DFT results

| Formula | Space group | Theory | Alloy formation enthalpy from the P3m1 parent compounds In3GaTeSe3 and In3AlTeSe3 [meV atom⁻¹] |
|---|---|---|---|
| In9AlGa2Te3Se9 | P31m | PBE+D3(BJ) | -1.454 |
| In9Al2GaTe3Se9 | P31m | PBE+D3(BJ) | -1.732 |